DFT results

DFT (r2SCAN) predicts that H_i near the o-Hf₀.₅Zr₀.₅O₂(100)/a-Al₂O₃ interface (5.4 Å into the amorphous Al2O3 from interface 2, bonded to 1 O at charge +1, bonded to 2 Al at charge -1) (remark: one site in one model; shallow levels aren't counted; its depth differs with its charge) has a stable charge state (EF at VBM of orthorhombic Hf₀.₅Zr₀.₅O₂) of 1 e and a stable charge state (EF at CBM of orthorhombic Hf₀.₅Zr₀.₅O₂) of -1 e.